DFT results

[PBE] lithium hexafluorostannate (Cmce): D_calc = 3.07 g/cc, E_compound − E_competing phases = 23 meV atom⁻¹, cohesive energy (E_coh) = 4.20 eV atom⁻¹
[r²SCAN] YFe4B8 (Fmmm), no spin: ΔE_f = 0.00 eV atom⁻¹